Calculated properties

[rev-vdW-DF2] CH3-precovered Mo(321) (7.2 CH3 per nm²) with adsorbed MoOCl4, lateral cell area: 1.11 nm² (remark: this method missed its lab check on clean surfaces; the layer rearranges into a higher form than its reference, and a lower one may exist; the search may have missed a lower arrangement of the layer): adsorption energy (negative values indicate binding) = -3.30 eV
[RPBE//rev-vdW-DF2] Ni(CH2CHCH2)2 on the Ni-terminated (100) surface of δ-Ni2Si (axes b < a < c) bearing 4.8 I atoms per nm², lateral cell area: 1.05 nm² (remark: the same calculation in rev-vdW-DF2 missed its lab check on clean surfaces; close to its periodic image, so may depend on the cell's size): adsorption energy (negative values indicate binding) = 1.23 eV
[r²SCAN+rVV10//rev-vdW-DF2] AlCl3 adsorbate on the CoAl(110) slab with mixed Al–Co termination and a pre-existing adlayer of 3.3 CH2CHCH2 units per nm², lateral cell area: 0.91 nm² (remark: the same calculation in rev-vdW-DF2 missed its lab check on clean surfaces; the slab's lower magnetic state isn't used): adsorption energy (negative values indicate binding) = -2.69 eV
[rev-vdW-DF2] Si2Cl6 on Co/Si-terminated CoSi(100) with preadsorbed Cp (1.9 nm⁻²), lateral cell area: 1.56 nm² (remark: this method missed its lab check on clean surfaces): adsorption energy (negative values indicate binding) = -1.92 eV
[r²SCAN+rVV10] GeH4/(2×1)-O/W(110) with half a monolayer of threefold-site O, molecular adsorption, coverage 0.88 nm⁻² (remark: not checked against measurements; at best metastable, as a reacted form is lower in r2SCAN+rVV10): E_ads (negative for stable adsorption) = -0.42 eV
[r²SCAN+rVV10 in VASP] EtSH adsorbed on TiN(111), with a full layer of F in the places of the next N, molecular adsorption, coverage 1.08 nm⁻² (remark: not checked against measurements; an idealized termination): E_ads (negative for stable adsorption) = -0.31 eV
[rev-vdW-DF2] atomic I adsorbed on Rh(111) precovered with 11.9 F per nm², 1.01 nm² cell (remark: this method missed its lab check on clean surfaces): adsorption energy (negative values indicate binding) = -2.41 eV, adsorption energy penalty vs. the clean surface (positive = weaker binding) = 0.98 eV
[optB88-vdW//rev-vdW-DF2] I adatom on the Ru(0001) surface with an initial CH3 areal density of 6.9 nm⁻², lateral cell area: 1.02 nm² (remark: the same calculation in rev-vdW-DF2 missed its lab check on clean surfaces): adsorption energy (negative values indicate binding) = -3.16 eV, adsorption energy penalty vs. the clean surface (positive = weaker binding) = 0.45 eV
[r²SCAN+rVV10] Si(OEt)4 adsorbed on fluorinated rutile TiO2(110), with 5.2 terminal F and 5.2 bridging F per nm², coverage 0.87 per nm², intact (remark: not checked against measurements; depends on the slab's thickness; the surface is metastable, as it has a lower form; a bond of the surface opens): E_ads (negative for stable adsorption) = -1.70 eV
[HSE06-D3//r²SCAN+rVV10] SiMe2(NMe2)2 adsorbed on a free monolayer of WS2, molecular adsorption, coverage 0.72 nm⁻² (remark: not checked against measurements): E_ads (negative for stable adsorption) = -0.79 eV
[optB88-vdW//rev-vdW-DF2] H2O/PtSi(011) (b < a < c setting, Si-terminated) with 15.8 Si/nm² preadsorbed, lateral cell area: 1.58 nm² (remark: the same calculation in rev-vdW-DF2 missed its lab check on clean surfaces; the surface itself rearranges; the search may have missed a lower arrangement of the layer): adsorption energy (negative values indicate binding) = -0.31 eV, adsorption energy penalty vs. the clean surface (positive = weaker binding) = 0.19 eV
[rev-vdW-DF2//r²SCAN+rVV10] Hf(NMe2)4 adsorbed on β-Si3N4(0001) with 6.0 Si-H and 6.0 NH per nm², molecular adsorption, coverage 0.67 nm⁻² (remark: not checked against measurements): E_ads (negative for stable adsorption) = -0.65 eV
[optB88-vdW//rev-vdW-DF2] CHCNH2/CoSi2(110) with mixed Co/Si termination (remark: the same calculation in rev-vdW-DF2 missed its lab check): adsorption energy (negative values indicate binding) = -2.85 eV, E_form (ref. CH4(g), NH3(g), H2(g)) = 2.19 eV
[r²SCAN+rVV10] EtSH adsorbed on Si(111), with one OH on each top Si atom, molecular adsorption, coverage 0.87 nm⁻² (remark: not checked against measurements; an idealized termination): E_ads (negative for stable adsorption) = -0.56 eV
[rev-vdW-DF2] AlH(CH3)2 on Al/Ni-terminated NiAl(110) with preadsorbed Cp (2.4 nm⁻²), lateral cell area: 1.64 nm² (remark: this method missed its lab check on clean surfaces; the layer rearranges into a higher form than its reference, and a lower one may exist; the search may have missed a lower arrangement of the layer): adsorption energy (negative values indicate binding) = -1.74 eV
[HSE06-D3//r²SCAN+rVV10] pyridine adsorbed on Ge(100)-(2×1), with one SH and one H on each dimer, and every SH on the same side of the row, molecular adsorption, coverage 0.78 nm⁻² (remark: not checked against measurements; at best metastable, as a reacted form is lower in r2SCAN+rVV10): E_ads (negative for stable adsorption) = -0.67 eV
[ωB97M-V//r²SCAN+rVV10] ZnEt2 adsorbed on fluorinated α-Al2O3(0001), with 5.1 terminal F and 5.1 bridging F per nm², molecular adsorption, coverage 0.73 nm⁻² (remark: not checked against measurements; at best metastable, as a reacted form is lower in r2SCAN+rVV10; a bond of the surface opens): E_ads (negative for stable adsorption) = -0.75 eV
[optB88-vdW//rev-vdW-DF2] SiCl4 adsorbed on Si-terminated NiSi2(111) precovered with 3.5 CH3 per nm², 1.15 nm² cell (remark: the same calculation in rev-vdW-DF2 missed its lab check on clean surfaces): adsorption energy (negative values indicate binding) = -0.59 eV, adsorption energy penalty vs. the clean surface (positive = weaker binding) = -0.08 eV
[rev-vdW-DF2] acetic acid adsorbed on Cu(100), with half a layer of Cl in fourfold hollows (c(2×2)), molecular adsorption, coverage 0.99 nm⁻² (remark: not checked against measurements): E_ads (negative for stable adsorption) = -0.26 eV
[r²SCAN+rVV10//rev-vdW-DF2] CH3 adsorbed on Ir(111) precovered with 1.9 acac per nm², 1.61 nm² cell, acac: acetylacetonate (remark: the same calculation in rev-vdW-DF2 missed its lab check on clean surfaces): adsorption energy (negative values indicate binding) = -2.14 eV
[r²SCAN+rVV10] SiF4 on clean GaN(10-10), molecular adsorption, coverage 1.01 nm⁻² (remark: not checked against measurements; partly dissociated, with a bond stretched by over 18%): E_ads (negative for stable adsorption) = -2.42 eV
[rev-vdW-DF2//r²SCAN+rVV10] MeOH adsorbate on a clean GaP(110) surface, molecular adsorption, coverage 0.80 nm⁻² (remark: the same calculation in r2SCAN+rVV10 missed its lab check): E_ads (negative for stable adsorption) = -0.97 eV
[rev-vdW-DF2//r²SCAN+rVV10] H2O2 adsorbed on bare rutile SnO2(110), coverage 0.78 per nm², intact (remark: depends on the slab's thickness; at best metastable, as a reacted form is lower in r2SCAN+rVV10): E_ads (negative for stable adsorption) = -1.40 eV
[r²SCAN+rVV10] MoOCl4 adsorbate on a bare m-HfO2(-111) slab, molecular adsorption, coverage 0.76 nm⁻² (remark: not checked against measurements): E_ads (negative for stable adsorption) = -3.11 eV
[RPBE//rev-vdW-DF2] AlCl3 adsorbate on the IrAl(110) slab with mixed Al–Ir termination and a pre-existing adlayer of 2.9 PF3 units per nm², lateral cell area: 1.02 nm² (remark: the same calculation in rev-vdW-DF2 missed its lab check on clean surfaces): adsorption energy (negative values indicate binding) = -0.54 eV, adsorption energy penalty vs. the clean surface (positive = weaker binding) = 0.54 eV
[r²SCAN+rVV10//rev-vdW-DF2] SiH4 adsorbed on Si-terminated IrSi(011) (axes b < a < c) precovered with 4.4 PF3 per nm², 1.57 nm² cell (remark: the same calculation in rev-vdW-DF2 missed its lab check on clean surfaces): adsorption energy (negative values indicate binding) = -0.26 eV
[optB88-vdW//rev-vdW-DF2] Al(CH3)3 on Al-terminated RuAl(100) with 5.6 Cl atoms per nm² preadsorbed, lateral cell area: 1.07 nm² (remark: the same calculation in rev-vdW-DF2 missed its lab check on clean surfaces; the search may have missed a lower arrangement of the layer): adsorption energy (negative values indicate binding) = -1.74 eV, adsorption energy penalty vs. the clean surface (positive = weaker binding) = -0.27 eV
[r²SCAN+rVV10] CO adsorbed on α-cristobalite SiO2(101) with 4.9 Si-H per nm², coverage 0.61 per nm², intact (remark: not checked against measurements): E_ads (negative for stable adsorption) = -0.14 eV
[vdW-DF2] DMAS/bare ZrN(100), molecular adsorption, coverage 0.73 nm⁻² (remark: the same calculation in r2SCAN+rVV10 missed its lab check): E_ads (negative for stable adsorption) = -1.21 eV
[RPBE-D3//r²SCAN+rVV10] InMe3 adsorbed on GaAs(110), with one OH on each top Ga and one H on each top As, molecular adsorption, coverage 0.74 nm⁻² (remark: not checked against measurements; the surface is metastable, as it has a lower form; at best metastable, as a reacted form is lower in r2SCAN+rVV10): E_ads (negative for stable adsorption) = -0.89 eV
[optB88-vdW//rev-vdW-DF2] SiH3N(CH3)2 adsorbed on silicon-terminated C54-TiSi2(111) after deposition of 8.8 at./nm² of silicon, lateral cell area: 1.36 nm² (remark: the same calculation in rev-vdW-DF2 missed its lab check on clean surfaces): adsorption energy (negative values indicate binding) = -0.90 eV
[RPBE//rev-vdW-DF2] SiH4 on Si-terminated Mo3Si(110) with 17.7 F atoms per nm² preadsorbed, lateral cell area: 1.35 nm² (remark: the same calculation in rev-vdW-DF2 missed its lab check on clean surfaces; the surface itself rearranges; it may split as it lands): adsorption energy (negative values indicate binding) = 0.08 eV